Pca2_1 HfO2 (111) slab in vacuum (10 cation layers), polar along c, F⁻ addition (positive face) paired with O-to-F exchange (negative face), 1 of each per cell, in-plane area 45 Å² by r2SCAN+rVV10 (remark: not checked against measurements) -> bulk-normalized polar displacement at the slab center (component along the bulk polarization) 103 %, modulus of the in-plane polar displacement uIP (cations relative to anions, slab centre) 0.234 angstrom, mid-slab polar offset of cations from anions in the direction of the positive surface 0.180 angstrom